We ran B2GP-PLYP-D3(BJ)//ωB97X-D3(BJ) on gaseous SiHEt (name: ethylhydridosilicon) and found that its adiabatic electron affinity (AEA) is 0.78 eV.

We ran PBE0-D3(BJ)//ωB97X-D3(BJ) on gaseous MoF2(OH) (name: difluoro(hydroxo)molybdenum) (remark: not checked against measurements; a ground state's spin is unsure) and found that its adiabatic electron affinity (AEA) is 0.83 eV and its anion vertical electron detachment energy (VEDE) is 0.95 eV.

When gaseous WOCl4(SMe2) (name: tetrachloro(dimethyl sulfide)oxotungsten) is calculated with ωB97M-V//ωB97X-D3(BJ) (remark: not checked against measurements; far from the other functionals), the adiabatic electron affinity (AEA) is 3.57 eV and the anion vertical electron detachment energy (VEDE) is 3.76 eV.

When gaseous SiH2(C2H4) (name: (ethylene)dihydridosilicon) is calculated with CCSD(T)//ωB97X-D3(BJ) (remark: not checked against measurements; the ion is at best metastable), the adiabatic EA with rearrangement of the anion is -0.50 eV and the VDE of the rearranged anion is 1.21 eV.

We ran ωB97M-V//ωB97X-D3(BJ) on gaseous GeMe(tBu) (name: (tert-butyl)(methyl)germanium) (remark: not checked against measurements) and found that its adiabatic electron affinity (AEA) is 0.67 eV.

When gaseous Si(iPr)3 (name: triisopropylsilicon) is calculated with PBE0-D3(BJ)//ωB97X-D3(BJ) (remark: this method's mean absolute error is over its lab check's limit), the adiabatic electron affinity (AEA) is 0.91 eV.

We ran CCSD(T)//ωB97X-D3(BJ) on gaseous Ga(Me-amd) (name: (N,N'-dimethylacetamidinato)gallium) (remark: not checked against measurements; the ion is at best metastable; a dipole-bound anion wouldn't show in this basis) and found that its adiabatic EA with rearrangement of the anion is -0.21 eV.

We ran PBE0-D3(BJ)//ωB97X-D3(BJ) on gaseous ReO(NH2) (name: amidooxorhenium) (remark: not checked against measurements; a ground state's spin is unsure) and found that its adiabatic electron affinity (AEA) is 1.33 eV and its anion vertical electron detachment energy (VEDE) is 1.61 eV.

When gaseous CCl3O (name: trichloromethoxy radical) is calculated with CCSD(T)//ωB97X-D3(BJ), the adiabatic electron affinity (AEA) is 4.85 eV.

We ran CCSD(T)//ωB97X-D3(BJ) on gaseous CoS (name: cobalt monosulfide) (remark: not checked against measurements; a ground state's spin is unsure) and found that its adiabatic electron affinity (AEA) is 1.65 eV and its anion vertical electron detachment energy (VEDE) is 1.76 eV.

When gaseous MoCl2(NCMe) (name: (acetonitrile)dichloromolybdenum) is calculated with r2SCAN-D4//ωB97X-D3(BJ) (remark: not checked against measurements; a ground state's spin is unsure), the adiabatic electron affinity (AEA) is 1.61 eV and the anion vertical electron detachment energy (VEDE) is 2.26 eV.

We ran ωB97M-V//ωB97X-D3(BJ) on gaseous CF3CHFCHF2 (name: 1,1,1,2,3,3-hexafluoropropane) (remark: not checked against measurements) and found that its adiabatic electron affinity (AEA) with a strongly stretched anion geometry is 0.06 eV and its VDE (pronounced bond lengthening in the anion) is 3.27 eV.

When gaseous SnH3(NMe2) (name: (dimethylamido)trihydridotin) is calculated with CCSD(T)//ωB97X-D3(BJ) (remark: not checked against measurements; the ion is at best metastable), the adiabatic electron affinity (AEA) is -0.20 eV and the anion vertical electron detachment energy (VEDE) is 1.13 eV.

When gaseous SiH2F2 (name: difluorosilane) is calculated with r2SCAN-D4//ωB97X-D3(BJ) (remark: this method's mean absolute error is over its lab check's limit; the ion is at best metastable), the adiabatic electron affinity (AEA) is -0.64 eV.

We ran PBE0-D3(BJ)//ωB97X-D3(BJ) on gaseous C6F6 (name: hexafluorobenzene) (remark: this method's mean absolute error is over its lab check's limit) and found that its adiabatic electron affinity (AEA) is 0.51 eV.

When gaseous GeH2(OH)2 (name: dihydroxygermane) is calculated with r2SCAN-D4//ωB97X-D3(BJ) (remark: not checked against measurements; the ion is at best metastable), the adiabatic electron affinity (AEA) is -0.43 eV and the anion vertical electron detachment energy (VEDE) is 1.10 eV.

We ran ωB97M-V//ωB97X-D3(BJ) on gaseous MoO2Cl(OH2) (name: aquachlorodioxomolybdenum) (remark: not checked against measurements; a ground state's spin is unsure) and found that its adiabatic electron affinity (AEA) with the anion as a loose complex of fragments is 2.00 eV.

We ran CCSD(T)//ωB97X-D3(BJ) on gaseous Se(SiH3)2 (name: bis(silyl)selenium) (remark: not checked against measurements; the ion is at best metastable) and found that its adiabatic electron affinity (AEA) is -0.02 eV and its anion vertical electron detachment energy (VEDE) is 1.77 eV.

We ran PBE0-D3(BJ)//ωB97X-D3(BJ) on gaseous Ni(CO)3(CNMe) (name: tricarbonyl(methyl isocyanide)nickel) (remark: not checked against measurements; the double hybrid and the other functionals disagree; the ion is at best metastable; a dipole-bound anion wouldn't show in this basis) and found that its adiabatic electron affinity (AEA) is 0.10 eV.

When gaseous AlH2(OH) (name: dihydrido(hydroxo)aluminium) is calculated with r2SCAN-D4//ωB97X-D3(BJ) (remark: not checked against measurements; the ion is at best metastable), the adiabatic electron affinity (AEA) is 0.22 eV and the anion vertical electron detachment energy (VEDE) is 0.92 eV.

When gaseous AlMe2(NEtMe) (name: (ethylmethylamido)dimethylaluminium) is calculated with B2GP-PLYP-D3(BJ)//ωB97X-D3(BJ) (remark: not checked against measurements; the ion is at best metastable), the adiabatic electron affinity (AEA) is -0.25 eV and the anion vertical electron detachment energy (VEDE) is 0.41 eV.

We ran CCSD(T)//ωB97X-D3(BJ) on gaseous AlH3(OMe2) (name: (dimethyl ether)trihydridoaluminium) (remark: not checked against measurements; the ion is at best metastable; a dipole-bound anion wouldn't show in this basis) and found that its adiabatic electron affinity (AEA) with the anion as a loose complex of fragments is -0.43 eV.

When gaseous HfMe (name: methylhafnium) is calculated with PBE0-D3(BJ)//ωB97X-D3(BJ) (remark: not checked against measurements; more diffuse functions might bind the anion more; the ion is at best metastable), the adiabatic electron affinity (AEA) is 0.21 eV and the anion vertical electron detachment energy (VEDE) is 0.26 eV.

When gaseous LaCl2(NCMe) (name: (acetonitrile)dichlorolanthanum) is calculated with ωB97M-V//ωB97X-D3(BJ) (remark: not checked against measurements), the adiabatic electron affinity (AEA) is 1.88 eV.